YRh2Sn in P4/mmm | DFT (r2SCAN) | a: 4.471 Å | lattice parameter c: 3.621 Å
ScRh3Si7 in R-3c, In substituting for Si (9-fold site), 1 in 28 | SevenNet-l3i5 (machine-learned potential) | energy of substitution: 0.85 eV